W2Ta in P6_3/mmc, hexagonal
functional: rMS-RPBEl
remark: doubtful: it includes the strain energy of another functional's geometry
energy of formation: 0.1 eV per atom